First-principles data

PN4H8Cl (Pbcn)
functional: r2SCAN+rVV10
Pugh ratio (K/G): 2.29
speed of sound (longitudinal): 4.18 km/s
speed of sound (transverse waves): 2.20 km/s
average sound speed v_avg: 2.46 km/s
Debye temperature: 342 K
κ_min: 1.0 W/m-K

CuVO3F (P-1)
functional: r²SCAN
Pugh ratio (K/G): 2.10
speed of sound (longitudinal): 6.38 km/s
speed of sound (transverse waves): 3.44 km/s
average sound speed v_avg: 3.84 km/s
Debye temperature: 516 K
κ_min: 1.5 W/m-K

Cr2PdC (chromium palladium carbide) (R3m)
functional: r²SCAN
remark: metallic, and in good metals electrons carry most of the heat
Pugh ratio (K/G): 2.54
speed of sound (longitudinal): 5.54 km/s
speed of sound (transverse waves): 2.82 km/s
average sound speed v_avg: 3.16 km/s
Debye temperature: 410 K
κ_min: 1.2 W/m-K

yavapaiite-type BaGe(PO4)2 (C2/m)
functional: r²SCAN
Pugh ratio (K/G): 1.51
speed of sound (longitudinal): 6.02 km/s
speed of sound (transverse waves): 3.57 km/s
average sound speed v_avg: 3.95 km/s
Debye temperature: 500 K
κ_min: 1.3 W/m-K

YMgPdGa (F-43m)
functional: r²SCAN
remark: metallic, and in good metals electrons carry most of the heat
Pugh ratio (K/G): 3.29
speed of sound (longitudinal): 4.32 km/s
speed of sound (transverse waves): 2.01 km/s
average sound speed v_avg: 2.26 km/s
Debye temperature: 250 K
κ_min: 0.64 W/m-K

YPtAl intermetallic (Pnma)
functional: r²SCAN
remark: metallic, and in good metals electrons carry most of the heat
Pugh ratio (K/G): 3.31
speed of sound (longitudinal): 4.40 km/s
speed of sound (transverse waves): 2.04 km/s
average sound speed v_avg: 2.30 km/s
Debye temperature: 254 K
κ_min: 0.65 W/m-K

Y2ScZn6 intermetallic (P6/mmm)
functional: r²SCAN
remark: metallic, and in good metals electrons carry most of the heat
Pugh ratio (K/G): 1.53
speed of sound (longitudinal): 4.92 km/s
speed of sound (transverse waves): 2.91 km/s
average sound speed v_avg: 3.22 km/s
Debye temperature: 359 K
κ_min: 0.84 W/m-K

BaPd2SbAs (I4/mmm)
functional: r²SCAN
remark: metallic, and in good metals electrons carry most of the heat
Pugh ratio (K/G): 2.10
speed of sound (longitudinal): 4.04 km/s
speed of sound (transverse waves): 2.18 km/s
average sound speed v_avg: 2.43 km/s
Debye temperature: 255 K
κ_min: 0.58 W/m-K

inverse spinel NiAl2O4 (Imma)
functional: r2SCAN+U
Pugh ratio (K/G): 2.51
speed of sound (longitudinal): 8.47 km/s
speed of sound (transverse waves): 4.32 km/s
average sound speed v_avg: 4.84 km/s
Debye temperature: 682 K
κ_min: 2.1 W/m-K

Y6As2Te3S (C2/m)
functional: r2SCAN+rVV10
remark: metallic, and in good metals electrons carry most of the heat
Pugh ratio (K/G): 1.61
speed of sound (longitudinal): 4.90 km/s
speed of sound (transverse waves): 2.86 km/s
average sound speed v_avg: 3.17 km/s
Debye temperature: 318 K
κ_min: 0.67 W/m-K

Ca4Pd2Pt (R-3m)
functional: r²SCAN
remark: metallic, and in good metals electrons carry most of the heat
Pugh ratio (K/G): 2.19
speed of sound (longitudinal): 3.74 km/s
speed of sound (transverse waves): 1.99 km/s
average sound speed v_avg: 2.23 km/s
Debye temperature: 228 K
κ_min: 0.51 W/m-K

SrMn2O6 (strontium manganese oxide) (P-31m)
functional: r2SCAN+U
remark: metallic, and in good metals electrons carry most of the heat
Pugh ratio (K/G): 3.11
speed of sound (longitudinal): 5.87 km/s
speed of sound (transverse waves): 2.78 km/s
average sound speed v_avg: 3.13 km/s
Debye temperature: 401 K
κ_min: 1.2 W/m-K

Sr2FeAl3O8 (strontium iron aluminum oxide) (P21)
functional: r2SCAN+U
Pugh ratio (K/G): 1.81
speed of sound (longitudinal): 6.00 km/s
speed of sound (transverse waves): 3.39 km/s
average sound speed v_avg: 3.77 km/s
Debye temperature: 465 K
κ_min: 1.2 W/m-K

Sr3Ga2P4 (C2/c)
functional: r²SCAN
Pugh ratio (K/G): 1.70
speed of sound (longitudinal): 4.97 km/s
speed of sound (transverse waves): 2.85 km/s
average sound speed v_avg: 3.17 km/s
Debye temperature: 323 K
κ_min: 0.70 W/m-K

Ru2TaIn (Fm-3m)
functional: r²SCAN
Pugh ratio (K/G): 1.95
speed of sound (longitudinal): 5.58 km/s
speed of sound (transverse waves): 3.08 km/s
average sound speed v_avg: 3.43 km/s
Debye temperature: 407 K
κ_min: 1.0 W/m-K

RbEr(SeO3)Cl2 (P21/c)
functional: r²SCAN
Pugh ratio (K/G): 2.07
speed of sound (longitudinal): 3.53 km/s
speed of sound (transverse waves): 1.91 km/s
average sound speed v_avg: 2.14 km/s
Debye temperature: 221 K
κ_min: 0.50 W/m-K

Pt3Zn7 intermetallic (C2/m)
functional: r²SCAN
remark: metallic, and in good metals electrons carry most of the heat
Pugh ratio (K/G): 3.50
speed of sound (longitudinal): 4.12 km/s
speed of sound (transverse waves): 1.87 km/s
average sound speed v_avg: 2.11 km/s
Debye temperature: 260 K
κ_min: 0.75 W/m-K

Rh6Zn5Ge (rhodium zinc germanide) (Cmmm)
functional: r²SCAN
remark: metallic, and in good metals electrons carry most of the heat
Pugh ratio (K/G): 2.26
speed of sound (longitudinal): 5.50 km/s
speed of sound (transverse waves): 2.90 km/s
average sound speed v_avg: 3.24 km/s
Debye temperature: 407 K
κ_min: 1.1 W/m-K

Ca5Pt2Sb (I4/mcm)
functional: r²SCAN
remark: metallic, and in good metals electrons carry most of the heat
Pugh ratio (K/G): 2.02
speed of sound (longitudinal): 3.64 km/s
speed of sound (transverse waves): 1.99 km/s
average sound speed v_avg: 2.22 km/s
Debye temperature: 219 K
κ_min: 0.47 W/m-K

HfAu2Zn8 intermetallic (Immm)
functional: r²SCAN
remark: metallic, and in good metals electrons carry most of the heat
Pugh ratio (K/G): 3.09
speed of sound (longitudinal): 3.64 km/s
speed of sound (transverse waves): 1.73 km/s
average sound speed v_avg: 1.95 km/s
Debye temperature: 230 K
κ_min: 0.62 W/m-K

Zr2Co3Zn intermetallic (R-3m)
functional: r²SCAN
remark: metallic, and in good metals electrons carry most of the heat
Pugh ratio (K/G): 2.18
speed of sound (longitudinal): 5.26 km/s
speed of sound (transverse waves): 2.81 km/s
average sound speed v_avg: 3.14 km/s
Debye temperature: 381 K
κ_min: 1.0 W/m-K

W2TeSeS2 (P3m1)
functional: r2SCAN+rVV10
Pugh ratio (K/G): 1.41
speed of sound (longitudinal): 3.51 km/s
speed of sound (transverse waves): 2.12 km/s
average sound speed v_avg: 2.34 km/s
Debye temperature: 255 K
κ_min: 0.58 W/m-K

MgIr2Ge (magnesium iridium germanide) (P4/mmm)
functional: r²SCAN
remark: metallic, and in good metals electrons carry most of the heat
Pugh ratio (K/G): 2.72
speed of sound (longitudinal): 4.71 km/s
speed of sound (transverse waves): 2.34 km/s
average sound speed v_avg: 2.63 km/s
Debye temperature: 323 K
κ_min: 0.89 W/m-K

perovskite SrCeO3
functional: r²SCAN
Pugh ratio (K/G): 2.26
speed of sound (longitudinal): 5.83 km/s
speed of sound (transverse waves): 3.08 km/s
average sound speed v_avg: 3.44 km/s
Debye temperature: 407 K
κ_min: 1.1 W/m-K